Computed values

Crystal; Case; Method; Remark; Log10 of the equilibrium fractional coverage by the intact molecule, ignoring reactions (250 °C)
amorphous SiO2 with 4.1 OH per nm²; 1,2-ethanedithiol adsorbed, 1.45 nm² cell, gas at 10 Pa; transition-state theory on rev-vdW-DF2//r2SCAN+rVV10; "not checked against measurements; one patch of a glass that a learned potential made; the slab has a lower form"; -4.7
amorphous Si3N4 surface with 4.3 NH2 nm⁻² and 4.3 NH nm⁻²; "(ethylcyclopentadienyl)(pyrrolyl)ruthenium adsorbed on a full inhibitor layer of acetylacetone (enol) (bound by Hacac + NH2* → C5H7O2* + NH3; 3.4 per nm²), less one molecule per cell,, 10 Pa gas pressure, 1.16 nm² cell"; transition-state theory on r2SCAN+rVV10; "not checked against measurements; one patch of a glass that a learned potential made; the slab has a lower form; with estimated vibrations"; -6.5